DFT results

We ran r2SCAN shifted to the HSE06 gap on SnCrCuS4 [Imma] and found that its static index of refraction (electronic only) is 3.02, its high-frequency dielectric constant ε∞ is 9.15, its 589 nm refractive index is 3.55, its long-wavelength Δn is 0.061, its birefringence at 589 nm is 0.223 and its lowest photon energy with direct absorption coefficient α_dir ≥ 1 μm⁻¹ is 1.45 eV.

We ran r2SCAN shifted to the HSE06 gap on HgFr2F4 [I4/mmm] and found that its static index of refraction (electronic only) is 1.64, its high-frequency dielectric constant ε∞ is 2.68, its 589 nm refractive index is 1.66, its long-wavelength Δn is 0.006, its birefringence at 589 nm is 0.004 and its Abbe number Vd is 44.

We ran r2SCAN shifted to the HSE06 gap on Mg3Te4O11 [P-1] and found that its static index of refraction (electronic only) is 1.99, its high-frequency dielectric constant ε∞ is 3.97, its 589 nm refractive index is 2.05, its long-wavelength Δn is 0.121, its birefringence at 589 nm is 0.142 and its Abbe number Vd is 25.

We ran r2SCAN+rVV10 shifted to the HSE06 gap on C11H9N5OS [P-1] and found that its static index of refraction (electronic only) is 1.83, its high-frequency dielectric constant ε∞ is 3.34, its 589 nm refractive index is 1.88, its long-wavelength Δn is 0.342, its birefringence at 589 nm is 0.394 and its Abbe number Vd is 20.

When Lu2SrO4 [Pnma] is calculated with r2SCAN shifted to the HSE06 gap, the static index of refraction (electronic only) is 1.93, the high-frequency dielectric constant ε∞ is 3.74, the 589 nm refractive index is 1.96, the long-wavelength Δn is 0.035, the birefringence at 589 nm is 0.038 and the Abbe number Vd is 48.

When Sr2UN3 [Fddd] is calculated with r2SCAN shifted to the HSE06 gap, the static index of refraction (electronic only) is 2.45, the high-frequency dielectric constant ε∞ is 6.00, the 589 nm refractive index is 2.63, the long-wavelength Δn is 0.055, the birefringence at 589 nm is 0.041 and the lowest photon energy with direct absorption coefficient α_dir ≥ 1 μm⁻¹ is 2.24 eV.

We ran r2SCAN+rVV10 shifted to the HSE06 gap on PuInCl4 [C2/c] and found that its static index of refraction (electronic only) is 1.87, its high-frequency dielectric constant ε∞ is 3.51, its 589 nm refractive index is 1.92, its long-wavelength Δn is 0.040, its birefringence at 589 nm is 0.042 and its Abbe number Vd is 22.

When C8H18Cl2N6O4Pt [P-1] is calculated with r2SCAN+rVV10 shifted to the HSE06 gap, the static index of refraction (electronic only) is 1.73, the high-frequency dielectric constant ε∞ is 3.00, the 589 nm refractive index is 1.76, the long-wavelength Δn is 0.166, the birefringence at 589 nm is 0.178 and the Abbe number Vd is 39.

When ordered W0.75Mo0.25Te2 [P-6m2] is calculated with r2SCAN+rVV10 shifted to the HSE06 gap, the static index of refraction (electronic only) is 3.80, the high-frequency dielectric constant ε∞ is 14.4, the 589 nm refractive index is 4.60, the long-wavelength Δn is 0.755, the birefringence at 589 nm is 1.106 and the lowest photon energy with direct absorption coefficient α_dir ≥ 1 μm⁻¹ is 1.38 eV.

We ran r2SCAN+rVV10 shifted to the HSE06 gap on C12H30IN6NaO6 [R-3] and found that its static index of refraction (electronic only) is 1.63, its high-frequency dielectric constant ε∞ is 2.66, its 589 nm refractive index is 1.65, its long-wavelength Δn is 0.005, its birefringence at 589 nm is 0.005 and its Abbe number Vd is 47.

We ran r2SCAN+rVV10 shifted to the HSE06 gap on HgCeCsBr6 [P312] and found that its static index of refraction (electronic only) is 1.71, its high-frequency dielectric constant ε∞ is 2.93, its 589 nm refractive index is 1.74, its long-wavelength Δn is 0.013, its birefringence at 589 nm is 0.016 and its Abbe number Vd is 35.

We ran r2SCAN+U+rVV10 shifted to the HSE06 gap on MoAgCsCl6 [P312] and found that its static index of refraction (electronic only) is 1.93, its high-frequency dielectric constant ε∞ is 3.73, its 589 nm refractive index is 1.87, its long-wavelength Δn is 0.244, its birefringence at 589 nm is 0.076 and its lowest photon energy with direct absorption coefficient α_dir ≥ 1 μm⁻¹ is 1.30 eV.

We ran r2SCAN+rVV10 shifted to the HSE06 gap on ordered Sr0.5Ca0.5Te [P63/mmc] and found that its static index of refraction (electronic only) is 2.39, its high-frequency dielectric constant ε∞ is 5.72, its 589 nm refractive index is 2.58, its long-wavelength Δn is 0.079, its birefringence at 589 nm is 0.127 and its lowest photon energy with direct absorption coefficient α_dir ≥ 1 μm⁻¹ is 2.94 eV.

We ran r2SCAN shifted to the HSE06 gap + SOC on Cs2RbBi2Cl9 [P321] and found that its static index of refraction (electronic only) is 1.93, its high-frequency dielectric constant ε∞ is 3.74, its 589 nm refractive index is 2.04, its long-wavelength Δn is 0.004, its birefringence at 589 nm is 0.001 and its Abbe number Vd is 9.4.

We ran r2SCAN shifted to the HSE06 gap + SOC on PbK2P4O12 [I-4] and found that its static index of refraction (electronic only) is 1.64, its high-frequency dielectric constant ε∞ is 2.68, its 589 nm refractive index is 1.66, its long-wavelength Δn is 0.021, its birefringence at 589 nm is 0.023 and its Abbe number Vd is 49.

When Ni5O8 [C2/m] is calculated with r2SCAN+U shifted to the HSE06 gap, the static index of refraction (electronic only) is 2.98, the high-frequency dielectric constant ε∞ is 8.88, the 589 nm refractive index is 3.58, the long-wavelength Δn is 0.177, the birefringence at 589 nm is 0.396 and the lowest photon energy with direct absorption coefficient α_dir ≥ 1 μm⁻¹ is 2.34 eV.

We ran r2SCAN+rVV10 shifted to the HSE06 gap on ZnLaFrSe3 [Cmcm] and found that its static index of refraction (electronic only) is 2.27, its high-frequency dielectric constant ε∞ is 5.17, its 589 nm refractive index is 2.40, its long-wavelength Δn is 0.111, its birefringence at 589 nm is 0.140 and its Abbe number Vd is 12.

We ran r2SCAN shifted to the HSE06 gap on AuScO2 [R-3m] and found that its static index of refraction (electronic only) is 2.48, its high-frequency dielectric constant ε∞ is 6.17, its 589 nm refractive index is 2.67, its long-wavelength Δn is 0.252, its birefringence at 589 nm is 0.387 and its Abbe number Vd is 8.5.

We ran r2SCAN+rVV10 shifted to the HSE06 gap on AgYBaTe2Se [Cmcm] and found that its static index of refraction (electronic only) is 2.74, its high-frequency dielectric constant ε∞ is 7.52, its 589 nm refractive index is 3.10, its long-wavelength Δn is 0.055, its birefringence at 589 nm is 0.176 and its lowest photon energy with direct absorption coefficient α_dir ≥ 1 μm⁻¹ is 2.02 eV.

We ran r2SCAN+rVV10 shifted to the HSE06 gap on UAu2Tl2Te4 [C2/m] and found that its static index of refraction (electronic only) is 3.49, its high-frequency dielectric constant ε∞ is 12.2, its 589 nm refractive index is 4.10, its long-wavelength Δn is 0.261, its birefringence at 589 nm is 0.685 and its lowest photon energy with direct absorption coefficient α_dir ≥ 1 μm⁻¹ is 1.26 eV.

When Cs3Mn2Cl7 [I4/mmm] is calculated with r2SCAN+U+rVV10 shifted to the HSE06 gap, the static index of refraction (electronic only) is 1.74, the high-frequency dielectric constant ε∞ is 3.01, the 589 nm refractive index is 1.76, the long-wavelength Δn is 0.001, the birefringence at 589 nm is 0.002 and the Abbe number Vd is 41.

When WAl2MnO8 [Cmmm] is calculated with r2SCAN+U shifted to the HSE06 gap, the static index of refraction (electronic only) is 2.29, the high-frequency dielectric constant ε∞ is 5.26, the 589 nm refractive index is 2.41, the long-wavelength Δn is 0.225, the birefringence at 589 nm is 0.278 and the lowest photon energy with direct absorption coefficient α_dir ≥ 1 μm⁻¹ is 2.98 eV.

We ran r2SCAN+rVV10 shifted to the HSE06 gap on TcTlBr6 [C2/m] and found that its static index of refraction (electronic only) is 3.80, its high-frequency dielectric constant ε∞ is 14.5, its 589 nm refractive index is 2.24, its long-wavelength Δn is 2.915, its birefringence at 589 nm is 2.451 and its lowest photon energy with direct absorption coefficient α_dir ≥ 1 μm⁻¹ is 0.62 eV.

We ran r2SCAN shifted to the HSE06 gap on NpTl3Cs2O6 [C2/m] and found that its static index of refraction (electronic only) is 2.09, its high-frequency dielectric constant ε∞ is 4.38, its 589 nm refractive index is 2.18, its long-wavelength Δn is 0.096, its birefringence at 589 nm is 0.104 and its lowest photon energy with direct absorption coefficient α_dir ≥ 1 μm⁻¹ is 3.27 eV.